amorphous InGaZnO4 cooled from the melt at 3 K/ps, Zn atom (neighbours O at 1.87, 1.92, 1.98 and 2.04 Å; nearest metal Zn at 3.11 Å), quenched structure 5, no defects / LAK ΔSCF on r2SCAN geometries (remark: not checked against measurements; a learned potential made the glass) / Zn 2p core-level binding energy shift relative to the Zn average in the defect-free film: -0.61 eV